Simulation summary

DFT-PBEsol run on Zr diffusion along the Cu(111)/N-terminated TiN(111) coincidence interface, lattices matched 4:3 by surface cells, in-plane rotation 30°, TiN lattice strained to fit by -2.4% and -2.4% (remark: the same calculation in r2SCAN missed its lab check; an idealized interface; may depend on the cell's width) finished: barrier to zirconium migration by an interstitial or interstitialcy mechanism along [-101] = 1.66 eV, barrier to zirconium migration by an interstitial or interstitialcy mechanism along [1-21] = 1.66 eV
RPBE run on Zr diffusion along the coincidence interface of Ir(111) with O-terminated α-quartz SiO2(0001), matched at 13:4 surface cells, rotated by 13.9°, SiO2 strained by -0.4% and -0.4% (remark: the same calculation in r2SCAN missed its lab check; an idealized interface; metastable, as the host can rebuild around the defect; the defect probably lies lower away from the interface; may depend on the cell's width) finished: barrier to zirconium migration by an interstitial or interstitialcy mechanism along [-101] = 1.42 eV, barrier to zirconium migration by an interstitial or interstitialcy mechanism along [1-21] = 1.42 eV